GGA-PBEsol run on Co2NiPd (No. 11), +1% (100) biaxial strain finished: electronic density of states near the Fermi level (within about 0.2 eV) = 0.996 states/eV per atom, spin polarization around the Fermi energy = -68.61 %, maximum spin magnetic moment on a single atom = 1.748 μ_B, elastic strain energy = 2.807 meV/atom, average in-plane normal stress (+ tensile, − compressive) = 3.933 GPa